First-principles data

When WFe3Si2 (space group P4/mmm) is calculated with DFT (r2SCAN) (remark: doubtful: two programs disagree under PBEsol), the n(589 nm) is 4.508, the extinction coefficient κ (λ = 589 nm) is 3.022 and the extinction coefficient κ (λ = 193 nm) is 2.076. When InAg6Al (space group P4/mmm) is calculated with DFT (PBEsol) (remark: doubtful), the n(589 nm) is 1.129.